tetragonal RuTaO4 (P-421m, tetragonal)
functional: r2SCAN meta-GGA
computed direct gap E_g^dir: 0.59 eV

Cu3TaTe2Se2 (F-43m)
functional: r2SCAN+rVV10
mean atomic volume: 24.1 Å³ per atom

monoclinic Cd3In2Sn3O12 (P21/m, monoclinic)
functional: r2SCAN meta-GGA
magnetization M: 0.00 μB/atom

CrNbMo2O10 (P21/m)
functional: r2SCAN+U
mean atomic volume: 12.7 Å³ per atom

Li2CdSiSe4 (P-421m)
functional: r2SCAN meta-GGA
mean atomic volume: 24.5 Å³ per atom

LaGa6 (P4/nbm), no spin
functional: r2SCAN meta-GGA
E_f: -0.41 eV/atom

tetragonal SrMg2Ga2N4 (P4/m, tetragonal)
functional: DD-RSH-CAM with spin-orbit coupling
computed minimum direct energy gap less the fundamental gap with the dielectric-dependent range-separated hybrid DD-RSH-CAM: 0.00 eV

tetragonal RaMgGe (P4/nmm, tetragonal)
functional: r2SCAN meta-GGA
E_f: -0.54 eV/atom

rhombohedral dibarium nitride (Ba2N) (R-3m, rhombohedral)
functional: optB86b-vdW
sliding energy barrier: 0.28 meV/Å^2
interlayer sliding barrier (at the harder gap if there are two): 0.28 meV/Å^2

monoclinic lanthanum monoxide (LaO) (Cm, monoclinic), (001)-oriented surface
functional: r2SCAN+rVV10
surface energy γ: 0.80 J/m^2

orthorhombic BaCoN (Pnma, orthorhombic)
functional: r2SCAN meta-GGA
modulus of elasticity in shear: 25 GPa
modulus of elasticity: 65 GPa

rhombohedral U4Zr4P7 (R3m, rhombohedral), He_i
functional: r2SCAN meta-GGA
single-atom helium binding energy in the host: -1.23 eV
relaxation volume of one He interstitial: 3.3 Å³
change in total cell magnetisation on addition of one helium atom: 0.25 μB